Calculations on CdLi2STe (space group P3m1, no. 156) with PBEsol yield a formation energy per atom of -0.87 eV per atom. Calculations on Sn4Mn4YLa2 (space group Immm, no. 71) with r2SCAN (remark: not the ground state; doubtful: it includes the strain energy of another functional's geometry) yield a formation energy per atom of -0.47 eV per atom. Calculations on MnIr2 (space group C2/m) with PBEsol (remark: not the ground state; doubtful) yield a formation energy per atom of -0.15 eV per atom. With MACE-MPA-0 (machine-learned potential), we obtain for vanadium ditelluride (space group P6_3mc, no. 186) (remark: doubtful: it includes the strain energy of another functional's geometry) a formation energy per atom of -0.33 eV per atom. With PBEsol+D3(BJ), we obtain for BiSrCs (space group P4/nmm, no. 129) a formation energy per atom of -0.85 eV per atom. Calculations on SnZnCu4 (space group P-1, no. 2) with PBEsol (remark: doubtful: it relaxed to a cell whose proportions differ from the given one's by over 8%) yield a formation energy per atom of -0.01 eV per atom. With r2SCAN, we obtain for Au6MnTa (space group C2/m, no. 12) a formation energy per atom of -0.10 eV per atom. With HSE06+D3(BJ), we obtain for Nb2CSe2 (space group R-3m, no. 166) (starting from the R-3m structure) a formation energy per atom of -0.93 eV per atom. With PBEsol, we obtain for Ga4B3As7 (space group R3, no. 146) a formation energy per atom of -0.08 eV per atom. With WC, we obtain for Heusler SnRu2Zr a formation energy per atom of -0.60 eV per atom. Calculations on YCuAl4Ge2 (space group R-3m) with BEEF-vdW yield a formation energy per atom of -0.31 eV per atom. Calculations on CuAu3Cr2 (space group P4/mmm, no. 123) with r2SCAN (remark: not the ground state) yield a formation energy per atom of -0.01 eV per atom. With optB88-vdW, we obtain for ordered AgZnAl0.5Ga0.5S3 (space group P1, no. 1) (remark: doubtful: it includes the strain energy of another functional's geometry) a formation energy per atom of -0.82 eV per atom. With PET-MAD-S 1.6+D3(BJ) (machine-learned potential), we obtain for ordered CdS0.5Se0.25Te0.25 (space group I-42m, no. 121) a formation energy per atom of -0.73 eV per atom. Calculations on MoPF6 (space group R-3, no. 148) with WC (remark: doubtful: it includes the strain energy of another functional's geometry) yield a formation energy per atom of -1.98 eV per atom. With LDA, we obtain for SnNa2Br4 (space group Cmmm, no. 65) a formation energy per atom of -1.46 eV per atom. With optPBE-vdW, we obtain for MnSr2N2O8 (space group C2/m, no. 12) (remark: doubtful: it includes the strain energy of another functional's geometry) a formation energy per atom of -1.34 eV per atom. With r2SCAN+rVV10, we obtain for Rh5Ag2 (space group I4/mmm, no. 139) a formation energy per atom of 0.09 eV per atom. Calculations on HgYSTe (space group R-3m, no. 166) with PET-OMAD-S (machine-learned potential) (remark: doubtful: it includes the strain energy of another functional's geometry) yield a formation energy per atom of -1.08 eV per atom. Calculations on CdCu2Sr2O2Se2 (space group I4/mmm, no. 139) with r2SCAN yield a formation energy per atom of -1.49 eV per atom. Calculations on Sn2Ir2Mg (space group P4/nmm, no. 129) with HSE06 yield a formation energy per atom of -0.21 eV per atom. Calculations on AsInS2 (space group R3m, no. 160) with PET-OMAD-S (machine-learned potential) (remark: doubtful: it relaxed to a cell whose proportions differ from the given one's by over 8%) yield a formation energy per atom of -0.18 eV per atom. Calculations on PbGe2Se3 (space group P2_1/m, no. 11) with PBEsol yield a formation energy per atom of -0.26 eV per atom. Calculations on W2Ge3 (space group C2/m, no. 12) with PET-OMAD-S (machine-learned potential) yield a formation energy per atom of 0.18 eV per atom. Calculations on AuSr2SbO6 (space group C2/m, no. 12) with MACE-MPA-0 (machine-learned potential) yield a formation energy per atom of -1.94 eV per atom. Calculations on MgCs2H4 (space group I4/mmm, no. 139) with MACE-MPA-0 (machine-learned potential) yield a formation energy per atom of -0.29 eV per atom. With MACE-MPA-0 (machine-learned potential), we obtain for Al4CoMn3 (space group P4/mmm, no. 123) a formation energy per atom of -0.38 eV per atom. Calculations on Ga7N2P2As3 (space group Cm, no. 8) with r2SCAN yield a formation energy per atom of -0.34 eV per atom. With SevenNet-l3i5 (machine-learned potential), we obtain for InCo4Sc5 (space group P4/mmm, no. 123) a formation energy per atom of -0.42 eV per atom. With OFR2, we obtain for MnCoSi (space group P-62m) (remark: doubtful: it includes the strain energy of another functional's geometry) a formation energy per atom of -0.44 eV per atom. With PBEsol, we obtain for AlMn8Ti3 (space group P3m1, no. 156) a formation energy per atom of -0.34 eV per atom. With rMS-RPBEl, we obtain for UNi4Al (space group F-43m) a formation energy per atom of -0.31 eV per atom.